Calculated properties

1. CHCHCCHC* dissociation into CHCHCCH* and C* on Rh(100): rev-vdW-DF2 (remark: not checked against measurements) reaction energy at infinite separation of the adsorbed species -0.91 eV
2. hydroxylated HfO$_2$($\bar{1}$11) of the monoclinic phase, with 2.3 terminal and 2.3 bridging OH groups per nm², reaction O-H* + AlBr3 → O-AlBr2* + HBr (first ligand exchange), cell area 1.31 nm²: rev-vdW-DF2//r2SCAN+rVV10 (remark: not checked against measurements; other bonds change too) ΔE$_{rxn}$ (separated reactants → separated products) -1.78 eV
3. the reaction cyclo[CH(SiH2)CHCHCHCH]* → cyclo[CH(SiH)CHCHCHCH]* + H* on Si-terminated HfSi(210) (axes b < c < a): rev-vdW-DF2 (remark: not checked against measurements) reaction energy at infinite separation of the adsorbed species 0.01 eV
4. CCOH* dissociation to CCO* + H* at the (100) surface of iridium: r2SCAN+rVV10//rev-vdW-DF2 (remark: not checked against measurements) reaction energy at infinite separation of the adsorbed species -0.48 eV